DFT results

[DFT (PBEsol)] Ge2 Ni3 Pd3 Si1 (space group Pm): average nearest-neighbor distance around Pd (CN = 11) = 2.692 Å